{"compound": "Fr3O4At", "space_group": "#44", "method": "r²SCAN+rVV10", "average QTAIM atomic volume of Fr [Å3]": 39.3, "average QTAIM atomic volume of O [Å3]": 18.1, "average QTAIM atomic volume of At [Å3]": 23.0}
{"compound": "Ni8BAs2", "space_group": "#12", "method": "r2SCAN", "average QTAIM atomic volume of Ni [Å3]": 10.4, "average QTAIM atomic volume of B [Å3]": 7.5, "average QTAIM atomic volume of As [Å3]": 13.8}
{"compound": "Na2CaCuBr5", "space_group": "#36", "method": "r²SCAN+rVV10", "distance between the nearest copper and bromine atoms [angstrom]": 2.40, "distance between the nearest calcium and bromine atoms [angstrom]": 2.86, "distance between the nearest sodium and bromine atoms [angstrom]": 2.98}
{"compound": "LaMgGa3", "space_group": "#63", "method": "r2SCAN", "K0 [GPa]": 64}
{"compound": "ordered Mg0.25Zn0.75Rh", "space_group": "#166", "method": "r2SCAN", "ε2^inter(3 eV)": 11, "ε2^inter(5 eV)": 4.9}
{"compound": "C3H5NO2SZn", "space_group": "P212121", "method": "r²SCAN + spin-orbit coupling", "band gap Eg including spin-orbit coupling (r2SCAN) [eV]": 4.64}
{"compound": "BiZrO4", "space_group": "#2", "method": "r2SCAN", "K0 [GPa]": 116}
{"compound": "KTlBeF6", "space_group": "#11", "method": "r²SCAN shifted to the HSE06 gap", "refractive index at 589 nm for light polarized at 53° to a": 1.54, "n at 589 nm along the indicatrix axis 30° from the crystallographic c axis": 1.55, "n (E ∥ b, λ = 589 nm)": 1.57}
{"compound": "Ca2PtCu2", "space_group": "#71", "method": "r2SCAN", "N(EF) including spin-orbit coupling [per eV per atom]": 0.47, "binding energy per atom relative to free atoms (SOC included) [eV per atom]": 3.88}
{"compound": "YMgInS4", "space_group": "Imma", "method": "r2SCAN", "elastic modulus c11 [GPa]": 111, "elastic modulus c12 [GPa]": 39.6, "elastic modulus c13 [GPa]": 60.4, "elastic modulus c22 [GPa]": 121, "elastic modulus c23 [GPa]": 56.3, "elastic modulus c33 [GPa]": 92.0}
{"compound": "MgAg2Zn6", "space_group": "Immm", "method": "r2SCAN", "N(EF) [per eV per atom]": 0.27}
{"compound": "BaPdO3", "space_group": "P63mc", "method": "r2SCAN", "calculated energy gap [eV]": 1.94}